Simulation summary

When C substituting for Si at the metastable form of the coincidence interface of Si-terminated NiSi2(111) with N-terminated TiN(111) (substituting for Si 0.6 Å from the interface plane, one solute atom per 0.88 nm², matched at 7:12 surface cells, rotated by 10.9°, TiN strained by -2.8% and -2.8%) is calculated with r²SCAN (remark: not checked against measurements; an idealized interface, with no sites tried inside the TiN; the clean interface may be only metastable; the solute relaxes over 1 Å off that site), the segregation energy from its most stable form, off the lattice sites beside an empty Si site, in bulk NiSi2 (negative if bound) is -1.07 eV.